DFT (PBEsol) run on MgO₃Si (P2₁/c), (100) biaxial strain, ε = +3% finished: strain-induced change in total energy = 9.139 meV per atom, mean biaxial stress (tension positive) = 4.226 GPa
Stillinger-Weber (force field) run on Hg6S4SeTe (P3m1), -1% uniaxial strain along [11-20] finished: strain-induced change in total energy = 0.458 meV per atom, σ (uniaxial, tension positive) = -0.545 GPa
PET-OMat-S+D3(BJ) (machine-learned potential) run on AlGaSe₃ (Cmc2₁), +2% [001] uniaxial strain, lateral dimensions fixed finished: strain-induced change in total energy = 3.206 meV per atom, σ (uniaxial, tension positive) = 2.151 GPa
MACE-MPA-0 (machine-learned potential) run on In₂Ni₃Se₂ shandite, (0001) biaxial strain, ε = +2% finished: strain-induced change in total energy = 4.554 meV per atom, mean biaxial stress (tension positive) = 1.979 GPa
PET-OMat-S (machine-learned potential) run on B6As5Sb (Pm), -3% biaxial strain in the (100) plane, other dimensions held finished: strain-induced change in total energy = 27.97 meV per atom, mean biaxial stress (tension positive) = -10.85 GPa
CHGNet 0.3.0 (machine-learned potential) run on ilmenite O₃SnZn, -3% [0001] uniaxial strain, lateral dimensions fixed finished: strain-induced change in total energy = 4.662 meV per atom, σ (uniaxial, tension positive) = -4.394 GPa
SevenNet-0 (machine-learned potential) run on Y2FeAu (P4/mmm), -1.5% biaxial strain in the (001) plane finished: strain-induced change in total energy = 2.223 meV per atom, mean biaxial stress (tension positive) = -1.025 GPa
DFT-LDA run on Cd₄S₂SeTe (Amm2), (100) biaxial strain, ε = -0.8% finished: strain-induced change in total energy = 0.927 meV per atom, mean biaxial stress (tension positive) = -0.678 GPa
PET-OMat-S+D3(BJ) (machine-learned potential) run on Ga₂SeTe (P6₃mc), (0001) biaxial strain, ε = +1.6% finished: strain-induced change in total energy = 3.856 meV per atom, mean biaxial stress (tension positive) = 1.399 GPa
PET-OMat-S (machine-learned potential) run on CrB-type BMn, (010) biaxial strain, ε = +0.8% finished: strain-induced change in total energy = 1.938 meV per atom, mean biaxial stress (tension positive) = 4.390 GPa
PET-OMat-S (machine-learned potential) run on BaCaS₄Sr₂ (Cmmm), (001) biaxial strain, ε = -1% finished: strain-induced change in total energy = 1.731 meV per atom, mean biaxial stress (tension positive) = -0.999 GPa
SevenNet-l3i5 (machine-learned potential) run on Ba2LaTaO6 (R-3), -1.5% biaxial strain in the (11-20) plane (remark: doubtful: the cells may differ in a second way, such as a distortion that only some of them made, so their differences needn't come from the stated change) finished: strain-induced change in total energy = 3.527 meV per atom, mean biaxial stress (tension positive) = -2.713 GPa